DFT results

Calculations on Ba4Zn4N (No. 139) with r2SCAN+rVV10 yield an E_f of -0.28 eV per atom.